Computed values

alpha-Al2O3 in R-3c, Ag on Al's site, charge -1, spin 1/2, about C1 symmetry, nucleus: Ag with 6 O at 2.02 to 2.31 Å, part of the defect and with the most spin by PBEsol on HSE06 geometries (remark: transition-metal guests' couplings missed their lab check; the orbital term is left out, and may be large) → isotropic component of the silver-107 hyperfine tensor 49.9 MHz, anisotropic ¹⁰⁷Ag hyperfine constant b (A_∥ = a + 2b) -31.1 MHz